First-principles data

Task: estimate the TASK on r2SCAN geometries result for Ge-substituted InAlP2 (P-4m2, 12.5% of the Al sublattice, dopant concentration 1.4×10²¹ cm⁻³) (ordered alloy, periodic array of neutral dopants, at the undoped r2SCAN lattice, no spin-orbit coupling) (remark: not checked against measurements).
Answer: calculated mean energy of the minority-spin Ge s level in the gap (above the valence band edge) 2.32 eV, calculated bottom of the minority-spin Ge s level in the gap (above the valence band edge) 2.11 eV, calculated top of the minority-spin Ge s level in the gap (above the valence band edge) 2.43 eV, filling of the minority-spin Ge s level in the gap 1 % and share on Ge of the minority-spin Ge s level in the gap 30 %